DFT results

RaSrCrTaO6 (F-43m)
functional: r²SCAN
net magnetization: 0.00 Bohr magnetons per atom

Na2RuRh3B4 (C2)
functional: r²SCAN
net magnetization: 0.00 Bohr magnetons per atom

monoclinic Cl2NbSTe (#8)
functional: r²SCAN+rVV10
net magnetization: 0.00 Bohr magnetons per atom

monoclinic Ca2Cu2Ge3Zn (#11)
functional: r²SCAN
net magnetization: 0.00 Bohr magnetons per atom

AgBI4 (P-42c)
functional: r²SCAN+rVV10
net magnetization: 0.00 Bohr magnetons per atom

monoclinic Ba2MoO6Sm (#12)
functional: r²SCAN+U
remark: 4f moments left out
net magnetization: 0.00 Bohr magnetons per atom

tetragonal H10La5Mn2Si2 (#139)
functional: r²SCAN
net magnetization: 0.00 Bohr magnetons per atom

rhombohedral BKO2 (#146)
functional: PBE
net magnetization: 0.00 Bohr magnetons per atom

hexagonal NiTe
functional: PBE
net magnetization: 0.00 Bohr magnetons per atom

ZnV2O6 (I41/amd)
functional: r²SCAN+U
net magnetization: 0.00 Bohr magnetons per atom

Sr3FeO4Cl (P4/nmm)
functional: r²SCAN
net magnetization: 0.00 Bohr magnetons per atom

monoclinic HMnO4Sn (#9)
functional: r²SCAN+rVV10
net magnetization: 0.57 Bohr magnetons per atom

LaMoSiH (P4/nmm)
functional: r²SCAN
net magnetization: 0.00 Bohr magnetons per atom

La6Mg2As7 (R-3)
functional: r²SCAN
net magnetization: 0.00 Bohr magnetons per atom

Y3CuAl3Ge2 (P-62m)
functional: r²SCAN
net magnetization: 0.00 Bohr magnetons per atom

La3PtAu2As3 (P3m1)
functional: r²SCAN
net magnetization: 0.00 Bohr magnetons per atom

hexagonal CsLuO2 (#194)
functional: r²SCANh
net magnetization: 0.00 Bohr magnetons per atom

AlBW MAB phase
functional: PBE
net magnetization: 0.00 Bohr magnetons per atom

monoclinic Cu2SiTe4Zn (#7)
functional: r²SCAN
net magnetization: 0.00 Bohr magnetons per atom

cubic Al3NO3 (#221)
functional: r²SCAN+rVV10
net magnetization: 0.00 Bohr magnetons per atom

PNCl2 (Ama2)
functional: rev-vdW-DF2
net magnetization: 0.00 Bohr magnetons per atom

Hf4CuAl2 (Cmmm)
functional: r²SCAN
net magnetization: 0.00 Bohr magnetons per atom

UIrGe3 (I4mm)
functional: PBE
net magnetization: 0.00 Bohr magnetons per atom

tetragonal Al2InNaS4 (#124)
functional: r²SCAN+rVV10
net magnetization: 0.00 Bohr magnetons per atom